Calculated properties

compound, space group, theory, D_calc [g/cm^3], signed distance to the hull of all other phases (positive above) [meV/atom], cohesive energy of the solid [eV per atom]
La4O4(SeO3)Se, "P-1, triclinic", r2SCAN meta-GGA, 5.91, 30, 6.11